{"formula": "HfZr₃O₈", "sg": "No. 15", "xc": "GGA-PBE", "D_calc [g/cc]": 7.000, "mean nearest-neighbour distance [Å]": 2.071, "cell parameter a [Å]": 7.228, "b lattice parameter [Å]": 21.07, "unit-cell edge length c [Å]": 5.111, "β (conventional cell) [degrees]": 135.0}